Computed values

| compound | system | method | remark | dTS(H–Cl) of the bond formed in the reaction [angstrom] | dTS(Si–O) of the bond formed in the reaction [angstrom] | O–H separation at the saddle point for the bond that breaks [angstrom] | Si–Cl separation at the saddle point for the bond that breaks [angstrom] | lower limit of the transition-state imaginary frequency [cm⁻¹] | zero-point vibrational energy (ZPVE) correction to the transition-state energy vs separated reactants [eV] |
|---|---|---|---|---|---|---|---|---|---|
| OH-terminated amorphous SiO2 (4.1 OH nm⁻²) | reaction O-H* + SiMe2Cl2 → O-SiMe2Cl* + HCl (SiMe2Cl2 = dichlorodimethylsilane), surface cell area 1.45 nm² | r2SCAN+rVV10 | one patch of a glass that a learned potential made; the reference surface relaxed to a lower form; the slab has a lower form | 2.37 | 2.00 | 1.00 | 2.30 | 48 | 0.03 |